With r2SCAN-L, we obtain for orthorhombic Ag1 Ir2 Mo4 Pt1 (Pmm2) (remark: doubtful: it includes the strain energy of another functional's geometry) a heat of formation of -0.09 eV per atom. Calculations on orthorhombic Rh1 Sb1 Ta5 V1 (Pmm2) with HSE06 hybrid DFT yield a heat of formation of -0.26 eV per atom.